DFT results

At the r²SCAN level, the (1 1 0) facet of L12 NbIr3 (outermost layer a half layer of Ir, subsurface NbIr) shows a Δz of surface Ir (positive away from the slab center) of -0.17 Å.
According to r²SCAN, the (1 0 1) facet of tetragonal As2 Pd2 Sr1 (I4/mmm, No. 139) (outermost layer a half layer of Sr, subsurface Pd) has a Δz of surface Sr (positive away from the slab center) of -0.27 Å.
According to r²SCAN+U, the (1 0 1) facet of triclinic Co1 Na4 O4 (P-1, No. 2) (outermost layer Na, subsurface NaO) has a Δz of surface Na (positive away from the slab center) of -0.14 Å.
At the r²SCAN+rVV10 level, the (0 1 0) facet of triclinic K3Os(SO2)(CN)4·H2O (P-1, No. 2) (outermost layer ONH, subsurface H) shows a Δz of surface N (positive away from the slab center) of 0.18 Å, a Δz of surface H (positive away from the slab center) of 0.07 Å and a Δz of surface O (positive away from the slab center) of -0.43 Å.
According to r²SCAN, the (100) surface of Sr2ZnGe2OS6 (P-421m) (ending in S over Sr) has a Δz of surface S (positive away from the slab center) of -0.11 Å.
At the r²SCAN level, the (0 0 1) facet of tetragonal Cu1 In2 P1 S2 (I-4m2, No. 119) (outermost layer a half layer of Cu, subsurface S) shows a Δz of surface Cu (positive away from the slab center) of -1.04 Å.
At the r²SCAN level, the (0 0 1) facet of orthorhombic As1 Fe1 Nb1 (Pnma, No. 62) (outermost layer Fe, subsurface As) shows a Δz of surface Fe (positive away from the slab center) of -0.15 Å.
According to r²SCAN, the (111) surface of Ba2CaOsO6 (Fm-3m) (ending in half a plane of Ca over Ba) has a Δz of surface Ca (positive away from the slab center) of -0.16 Å.
According to r²SCAN, the (1 0 0) facet of cubic S2 Sn1 (Fd-3m, No. 227) (outermost layer S2 Sn1, subsurface S2 Sn1) has a Δz of surface Sn (positive away from the slab center) of -0.21 Å.
According to r²SCAN, the (1 0 1) facet of tetragonal Ge1 Sc4 Se3 (I4/mmm, No. 139) (outermost layer a half layer of ScSe, subsurface ScSe and ScGe) has a Δz of surface Sc (positive away from the slab center) of -0.30 Å and a Δz of surface Se (positive away from the slab center) of 0.13 Å.
At the r²SCAN level, the (1 0 1) facet of tetragonal Ge2 Ir1 La1 Rh1 (P4/nmm, No. 129) (outermost layer a half layer of La, subsurface RhGe) shows a Δz of surface La (positive away from the slab center) of -0.40 Å.
At the r²SCAN level, the (10-1) surface of Gd2SiO5 (P21/c) (ending in O over 2 O) shows a Δz of surface O (positive away from the slab center) of -0.04 Å.
At the r²SCAN level, the (10-10) surface of CaBi3O6 (R-3) (ending in Bi over BiO, O, half a plane of O, half a plane of O and O) shows a Δz of surface Bi (positive away from the slab center) of -0.41 Å.
At the r²SCAN level, the (1 1 0) facet of orthorhombic B4 O7 Sn1 (Pmn2_1, No. 31) (outermost layer O, subsurface Sn) shows a Δz of surface O (positive away from the slab center) of -0.05 Å.
According to r²SCAN, the (0 1 0) facet of orthorhombic Cd3 Dy1 (Cmcm, No. 63) (outermost layer 2 Cd, subsurface Dy) has a Δz of surface Cd (positive away from the slab center) of -0.09 Å.
According to r²SCAN, the (0001) facet of rhombohedral As1 La1 O1 Zn1 (R-3m, No. 166) (outermost layer Zn, subsurface As) has a Δz of surface Zn (positive away from the slab center) of -0.27 Å.
According to r²SCAN, the (1 1 1) facet of kappa-Co3AlC (Pm-3m, No. 221) (outermost layer a half layer of C, subsurface Co3Al) has a Δz of surface C (positive away from the slab center) of -0.09 Å.
At the r²SCAN level, the (010) surface of La(SO4)Cl (P21/c) (ending in La over O) shows a Δz of surface La (positive away from the slab center) of -0.48 Å.
According to r²SCAN+rVV10, the (0001) facet of rhombohedral As2 Si1 Te4 (R-3m, No. 166) (outermost layer Te, subsurface As) has a Δz of surface Te (positive away from the slab center) of 0.00 Å.
At the r²SCAN level, the (1 0 0) facet of tetragonal Ag1 Au1 F6 Pd1 (P4_2nm, No. 102) (outermost layer F, subsurface 2 F) shows a Δz of surface F (positive away from the slab center) of -0.03 Å.
At the r²SCAN level, the (1 1 -2) facet of monoclinic Cr2 Ga1 O8 Rb1 (C2/m, No. 12) (outermost layer O, subsurface O and 2 O) shows a Δz of surface O (positive away from the slab center) of -0.01 Å.
According to r²SCAN+rVV10, the (1 0 0) facet of triclinic C7H12Li2O11S (P-1, No. 2) (outermost layer a half layer of H, subsurface a half layer of H4O4, H, HO, 2 C, a half layer of H and O) has a Δz of surface H (positive away from the slab center) of -1.17 Å.
According to r²SCAN, the (01-12) facet of rhombohedral N4 Ti1 Zr3 (R-3m, No. 166) (outermost layer a half layer of N, subsurface a half layer of Zr, a half layer of N and ZrTi) has a Δz of surface N (positive away from the slab center) of -0.21 Å.
According to r²SCAN+U+rVV10, the (1-11) surface of In2CrTiF8 (P-1) (ending in half a plane of In2F2 over F, F, F, CrTi, F, F, F and In2F2) has a Δz of surface F (positive away from the slab center) of -0.17 Å and a Δz of surface In (positive away from the slab center) of -0.12 Å.
At the r²SCAN+rVV10 level, the (1 1 0) facet of monoclinic Nd1 P2 S7 Tl1 (P2_1/c, No. 14) (outermost layer S, subsurface TlS) shows a Δz of surface S (positive away from the slab center) of -0.01 Å.
According to r²SCAN+U, the (100) surface of SrV(BO3)2 (P-1) (ending in half a plane of O over B, O, half a plane of O and SrV) has a Δz of surface O (positive away from the slab center) of -1.88 Å.
At the r²SCAN level, the (001) surface of MnCo3Ga2 (Cmmm) (ending in half a plane of MnGa2 over 3 Co) shows a Δz of surface Mn (positive away from the slab center) of -0.04 Å and a Δz of surface Ga (positive away from the slab center) of -0.09 Å.
At the r²SCAN+rVV10 level, the (0 1 0) facet of monoclinic O8 Pd1 S2 (C2/m, No. 12) (outermost layer 2 O, subsurface PdS2O4) shows a Δz of surface O (positive away from the slab center) of 0.05 Å.
At the r²SCAN level, the (10-11) surface of YNi5 (P6/mmm) (ending in half a plane of Ni over Ni and YNi2) shows a Δz of surface Ni (positive away from the slab center) of -0.12 Å.
According to r²SCAN, the (10-10) facet of hexagonal Mo1 P1 Zr1 (P-62m, No. 189) (outermost layer Zr, subsurface P) has a Δz of surface Zr (positive away from the slab center) of -0.17 Å.
According to r²SCAN+rVV10, the (0 1 0) facet of triclinic C8H9CoNO6 (P-1, No. 2) (outermost layer H, subsurface H, O and H) has a Δz of surface H (positive away from the slab center) of -0.49 Å.
According to r²SCAN, the (100) surface of YNi2 (Fd-3m) (ending in half a plane of Y over 2 Ni) has a Δz of surface Y (positive away from the slab center) of -0.14 Å.